Simulation summary

| crystal | symmetry | theory | volume-normalised absorption cross-section of a small spherical particle in water over 400–700 nm [μm²/μm³] | volume-normalised absorption cross-section of a small spherical particle in water over 700–1350 nm [μm²/μm³] |
|---|---|---|---|---|
| BaInSn | P63/mmc | r2SCAN meta-GGA | 16 | 4.2 |
| delta-Ni2Al3 | - | r2SCAN meta-GGA | 16 | 8.3 |